Simulation summary

crystal; symmetry; system; functional; remark; result
hydroxylated MgO(111), with 13.1 bridging OH per nm²; -; "band of the bend of OH bonded to three Mg and Mo (the lower in wavenumber of 2 such; one mode per cell) at the reacting site after the step O-H* + MoO2Cl2 → O-MoO2Cl* + HCl, 0.9 nm² cell"; rev-vdW-DF2; "such values missed their lab check in r2SCAN+rVV10; the product may have lower forms"; ν̃_harm 788 cm⁻¹
Si(001)-2×1 surface without adsorbates; -; band of the Si-H stretch of SiH bonded to three Si (one mode per cell) at the reacting site after the step PH3(g) → PH2* + H* (at the two atoms of one dimer (bare Si and bare Si)), 2.4 nm² cell; rev-vdW-DF2; the product may have lower forms; ν̃_harm 2086 cm⁻¹
clean β-Si₃N₄(0001) surface; -; band of the antisymmetric C-H stretch of CH2 bonded to C and N (one mode per cell) at the reacting site after the step Hf(NEtMe)4 → Hf(NEtMe)3* + NEtMe*, 1.5 nm² cell; r2SCAN+rVV10; "such values missed their lab check in r2SCAN+rVV10; the product may have lower forms"; "ν̃_harm 2924 cm⁻¹; Morse-estimated fundamental ν01 2785 cm⁻¹; harmonic wavenumber with deuterium substituted for hydrogen 2164 cm⁻¹"
H-covered Ge(001)-2×1, with its top layer of Si; -; "band of the bend of SiH bonded to two Ge (the higher in wavenumber of 2 such; one mode per cell) at the reacting site after the step H* + H* → H2(g) (with both atoms from the first of two neighbouring top atoms that aren't dimerised (SiH-H and SiH-H); each site atom also has an outer H), 2.6 nm² cell"; rev-vdW-DF2; the product may have lower forms; ν̃_harm 606 cm⁻¹
NH₂-terminated α-cristobalite SiO₂(101) (4.9 NH₂/nm²); -; band of the twist of CH2 bonded to C and N (3 modes per cell) at the reacting site after the step N-H* + Hf(NEtMe)4 → N-Hf(NEtMe)3* + HNEtMe, 1.6 nm² cell; r2SCAN+rVV10; "such values missed their lab check in r2SCAN+rVV10; one of several forms of this termination; the product may have lower forms"; mean harmonic wavenumber weighted by IR intensity 1324 cm⁻¹
zinc-blende Si₀.₅Ge₀.₅; F-43m; Hᵢ defect, an ordered alloy, charge +1, C3v symmetry, local vibrational mode: the 2nd highest of 3, mostly of atoms other than the defect's H, in a phonon gap; DFT (r2SCAN); its lab check passed, but had no case like this; "ν_harm 330 cm⁻¹; harmonic frequency with the defect's H replaced by D 328 cm⁻¹; wavenumber ν̃ in the harmonic approximation (Si-30 replacing one Si-28 atom 1.56 Å away from the defect's H) 323 cm⁻¹"
hydroxylated monoclinic HfO2(-111), with 2.3 terminal OH and 2.3 bridging OH per nm²; -; "band of the torsion of OH bonded to Hf (mixed with the Hf-O stretch of OH bonded to Hf; 4 modes per cell) at the reacting site before the step O-H* + HfI4 → O-HfI3* + HI, 1.3 nm² cell"; rev-vdW-DF2; "such values missed their lab check in r2SCAN+rVV10; less sure, as it couples to atoms that were held"; mean harmonic wavenumber weighted by IR intensity 521 cm⁻¹
GaN(0001), with OH on three in four of the top Ga atoms and H2O on the rest; -; band of the O-H stretch of weakly hydrogen-bonded OH bonded to Ga (5 modes per cell), 1.0 nm² cell; r2SCAN+rVV10; the slab has an unscreened polarization field; "mean harmonic wavenumber weighted by IR intensity 3668 cm⁻¹; harmonic wavenumber with deuterium substituted for hydrogen 2670 cm⁻¹"
ordered Hf₀.₅Zr₀.₅O₂; Pc; Hᵢ–v_Zr complex, polar orthorhombic phase, Hf and Zr in alternate (001) planes, charge -1, C1 symmetry, local vibrational mode: the highest of 3, mainly a stretch of O-H; HSE06 at r2SCAN's lattice; -; ν_harm 3622 cm⁻¹
gaseous Hf(NH2)⁺; -; singlet, cation of: amidohafnium; ωB97X-D3(BJ); -; "harmonic frequency ω_1 (of 6 modes, lowest first) 442 cm⁻¹; harmonic frequency ω_2 (of 6 modes, lowest first) 622 cm⁻¹; harmonic frequency ω_3 (of 6 modes, lowest first) 743 cm⁻¹; harmonic frequency ω_4 (of 6 modes, lowest first) 1517 cm⁻¹; harmonic frequency ω_5 (of 6 modes, lowest first) 3497 cm⁻¹; harmonic frequency ω_6 (of 6 modes, lowest first) 3585 cm⁻¹"
ZB GaAs; -; Hᵢ defect, charge +1, C3v symmetry, local vibrational mode: the highest of 2, mainly a stretch of As-H; PBEsol at r2SCAN's lattice; rough, as the stretch pulls hard on its neighbours; harmonic vibrational frequency (64-site supercell, single k-point) 2001 cm⁻¹
gaseous Nb(SH)⁻; -; quartet, anion of: (sulfanyl)niobium; ωB97X-D3(BJ); a ground state's spin is unsure; "harmonic frequency ω_1 (of 3 modes, lowest first) 322 cm⁻¹; harmonic frequency ω_2 (of 3 modes, lowest first) 498 cm⁻¹; harmonic frequency ω_3 (of 3 modes, lowest first) 2662 cm⁻¹"
gaseous PH2Cl⁻; -; doublet, anion of: chlorophosphine; ωB97X-D3(BJ); -; "harmonic frequency ω_1 (of 6 modes, lowest first) 171 cm⁻¹; harmonic frequency ω_2 (of 6 modes, lowest first) 353 cm⁻¹; harmonic frequency ω_3 (of 6 modes, lowest first) 415 cm⁻¹; harmonic frequency ω_4 (of 6 modes, lowest first) 1119 cm⁻¹; harmonic frequency ω_5 (of 6 modes, lowest first) 2431 cm⁻¹; harmonic frequency ω_6 (of 6 modes, lowest first) 2438 cm⁻¹"
corundum (Al₂O₃); -; Hᵢ–Hf_Al complex, charge -1, C1 but nearly C3 symmetry, local vibrational mode: the 2nd highest of 3; DFT (r2SCAN); -; "ν_harm 1213 cm⁻¹; harmonic frequency with the defect's H replaced by D 899 cm⁻¹; ω_harm (¹⁶O→¹⁸O, one O at 2.11 Å from defect H) 1211 cm⁻¹"
gaseous Ta(SH)⁺; -; quartet, cation of: (sulfanyl)tantalum; ωB97X-D3(BJ); -; "harmonic frequency ω_1 (of 3 modes, lowest first) 440 cm⁻¹; harmonic frequency ω_2 (of 3 modes, lowest first) 507 cm⁻¹; harmonic frequency ω_3 (of 3 modes, lowest first) 2641 cm⁻¹"
gaseous RuBr3⁻; -; quintet, anion of: ruthenium tribromide; ωB97X-D3(BJ); -; "harmonic frequency ω_1 (of 6 modes, lowest first) 46 cm⁻¹; harmonic frequency ω_2 (of 6 modes, lowest first) 46 cm⁻¹; harmonic frequency ω_3 (of 6 modes, lowest first) 66 cm⁻¹; harmonic frequency ω_4 (of 6 modes, lowest first) 187 cm⁻¹; harmonic frequency ω_5 (of 6 modes, lowest first) 247 cm⁻¹; harmonic frequency ω_6 (of 6 modes, lowest first) 247 cm⁻¹"